At the r2SCAN+U level, a random alloy of Ta2V0.25Ni0.75O6 [P42/mnm] shows an average magnitude of the local Ni spin moment (atomic spheres) of 1.71 μB and an average magnitude of the local V spin moment (atomic spheres) of 2.13 μB.
According to r²SCAN, a random alloy of CoGa0.5Zr0.5 [Pm-3m] has an average magnitude of the local Co spin moment (atomic spheres) of 1.00 μB and an average magnitude of the local Zr spin moment (atomic spheres) of 0.20 μB.
At the r²SCAN level, a random mixed crystal of Zr6Fe0.25Pt0.75Sb2 [P-62m] shows an average magnitude of the local Fe spin moment (atomic spheres) of 0.45 μB.
According to r²SCAN, a random mixed crystal of Co0.746Pd0.254 [Fm-3m] has an average magnitude of the local Co spin moment (atomic spheres) of 2.04 μB and an average magnitude of the local Pd spin moment (atomic spheres) of 0.28 μB.
At the r2SCAN+rVV10 level, a random alloy of Mo0.65Pt0.35S2 [R3m] (remark: The cell didn't keep the structure that is given, since its atoms moved up to 1.4 Å from their sites, so its values are those of a distorted form) shows an average magnitude of the local Mo spin moment (atomic spheres) of 0.11 μB.
According to r²SCAN, a random alloy of Co2Fe0.25Mn0.75Al [Fm-3m] has an average magnitude of the local Co spin moment (atomic spheres) of 0.98 μB, an average magnitude of the local Mn spin moment (atomic spheres) of 2.90 μB, an average magnitude of the local Fe spin moment (atomic spheres) of 2.86 μB and an average magnitude of the local Al spin moment (atomic spheres) of 0.10 μB.
According to r2SCAN+U, a random mixed crystal of Zn0.625Ni0.375TiO3 [R-3] has an average magnitude of the local Ni spin moment (atomic spheres) of 1.70 μB.
At the r²SCAN level, a random mixed crystal of Y0.875Gd0.125NbO4 [C2/c] shows an average magnitude of the local Gd spin moment (atomic spheres) of 6.88 μB.
At the r²SCAN level, a random alloy of LaRuPt [Fd-3m] shows an average magnitude of the local Ru spin moment (atomic spheres) of 0.24 μB.
At the r2SCAN+U level, a random mixed crystal of Mg0.5Ni1.5V2O7 [P21/c] shows an average magnitude of the local Ni spin moment (atomic spheres) of 1.68 μB.
According to r²SCAN, a random mixed crystal of Mn2.5Sc2.5Ge3 [P63/mcm] has an average magnitude of the local Sc spin moment (atomic spheres) of 0.08 μB, an average magnitude of the local Mn spin moment (atomic spheres) of 3.84 μB and an average magnitude of the local Ge spin moment (atomic spheres) of 0.07 μB.
At the r2SCAN+U level, a random mixed crystal of LaFe0.5V0.5O3 [P21/c] shows an average magnitude of the local Fe spin moment (atomic spheres) of 3.92 μB and an average magnitude of the local V spin moment (atomic spheres) of 1.42 μB.
At the r2SCAN+U level, a random mixed crystal of GdFe0.75Ti0.25O3 [Pnma] shows an average magnitude of the local Gd spin moment (atomic spheres) of 6.85 μB and an average magnitude of the local Fe spin moment (atomic spheres) of 3.73 μB.
At the r2SCAN+U level, a random mixed crystal of Ni2Ge0.25Fe0.75O4 [Fd-3m] shows an average magnitude of the local Ni spin moment (atomic spheres) of 1.44 μB, an average magnitude of the local Fe spin moment (atomic spheres) of 3.72 μB and an average magnitude of the local O spin moment (atomic spheres) of 0.12 μB.
At the r²SCAN level, a random mixed crystal of Y0.75Gd1.25Ti2O7 [Fd-3m] shows an average magnitude of the local Gd spin moment (atomic spheres) of 6.82 μB.
At the r²SCAN level, a random mixed crystal of Ru0.5Al3.5C3 [R-3m] shows an average magnitude of the local Ru spin moment (atomic spheres) of 0.30 μB.